DFT results

Crystal	Space group	Functional	Result
Tl2Mn3F8	C2/m	r2SCAN+U	modulus of rigidity 10 GPa; E-modulus 27 GPa
LaBN	Cmcm	r2SCAN meta-GGA	calculated density 6.33 g/cc; decomposition energy (negative if stable) 64 meV per atom; cohesion energy 6.18 eV/atom; total density of states (TDOS) at EF 0.28 per eV per atom